{"compound": "YICl", "space_group": "C2/m", "method": "r²SCAN+rVV10", "m_dh* [m_0]": 6.3, "effective density of states at the valence band edge at 300 K [per cm³]": 3.9e+20, "valence-band separation E_v1 − E_v2 within the VBM spin channel [eV]": 0.01}
{"compound": "C6H2Cl4", "space_group": "P21/c", "method": "r²SCAN+rVV10", "average volume of carbon atoms by Bader partitioning [Å³]": 9.6, "average volume of hydrogen atoms by Bader partitioning [Å³]": 6.2, "average volume of chlorine atoms by Bader partitioning [Å³]": 28.3}
{"compound": "copper magnesium zinc oxide CuMg30ZnO32", "space_group": "P4/mmm", "method": "r²SCAN shifted to the HSE06 gap", "photon energy hν at the 1 per micron onset of direct absorption [eV]": 4.99, "calculated absorption edge offset above E_g [eV]": 1.61, "photon energy hν at the 10 per micron onset of direct absorption [eV]": 8.32, "direct absorption coefficient at 589 nm [per μm]": 0.00, "photovoltaic efficiency limit of a 0.5 μm film from direct optical transitions [%]": 0.1}
{"compound": "YbPt2Si2", "space_group": "I4/mmm", "method": "r2SCAN meta-GGA", "density of states at the Fermi energy including spin-orbit interaction [per eV per atom]": 1.20}
{"compound": "lanthanum(III) selenite", "space_group": "P-1", "method": "r2SCAN meta-GGA", "electron effective mass [m_0]": 4.00}
{"compound": "C8H7CoN3O2S2", "space_group": "P-1", "method": "r²SCAN+rVV10", "cobalt electric field gradient (V_zz) [×10²¹ V/m²]": 10.8, "asymmetry parameter of the electric field gradient at Co": 0.67, "size of the Co NMR quadrupolar coupling C_Q [MHz]": 110, "position of the highest-frequency peak in the cobalt NQR spectrum [MHz]": 22.5}
{"compound": "Mg5Au4Al", "space_group": "P4/mmm", "method": "r2SCAN meta-GGA", "reflectance at 450 nm [%]": 86, "reflectance at 550 nm [%]": 88, "reflectance at 633 nm [%]": 87, "reflectance at 650 nm [%]": 87}
{"compound": "Ba-Ag-Al compound BaAg2Al", "space_group": "R-3m", "method": "r2SCAN meta-GGA", "barium electric field gradient (V_zz) [×10²¹ V/m²]": -12.3, "asymmetry parameter of the electric field gradient at Ba": 0.00, "size of the Ba NMR quadrupolar coupling C_Q [MHz]": 70.1, "position of the highest-frequency peak in the barium NQR spectrum [MHz]": 35.0, "silver electric field gradient (V_zz) [×10²¹ V/m²]": 12.4, "asymmetry parameter of the electric field gradient at Ag": 0.00}
{"compound": "C2H2Cl2Cu2N3", "space_group": "Pnna", "method": "r²SCAN+rVV10 shifted to the HSE06 gap", "calculated absorption edge offset above E_g [eV]": 0.06, "photon energy hν at the 10 per micron onset of direct absorption [eV]": 1.73, "photovoltaic efficiency limit of a 0.5 μm film from direct optical transitions [%]": 26.6}
{"compound": "Ca-Cu-Al compound Ca3Cu2Al9", "space_group": "Immm", "method": "r2SCAN meta-GGA", "worst-axis resistivity scaling figure of merit ρ_0 × λ [×10⁻¹⁶ Ω m²]": 24.8}
{"compound": "La3SeS2", "space_group": "P-3m1", "method": "r²SCAN+rVV10", "optical absorption per unit volume of a small spherical particle in water between 400 and 700 nm [μm²/μm³]": 43, "optical absorption per unit volume of a small spherical particle in water between 700 and 1350 nm [μm²/μm³]": 12}
{"compound": "barium silver nitride Ba6Ag16N", "space_group": "Im-3m", "method": "r2SCAN meta-GGA", "real permittivity ε′ at 633 nm": -6.3, "ε″(633 nm)": 10}